Computed values

Compound  Space group  Case  Theory  r_min(C–Ge), charge state q = -2 [Å]  Carbon displacement from the lattice site in the -2 charge state [Å]
triclinic ordered GeSe0.25S0.75  P-1  C substitutional on S (C_S), chemically ordered alloy, 2i site, 3 Ge neighbors, mean bond length 2.43 Å  DD-RSH-CAM  2.02  0.28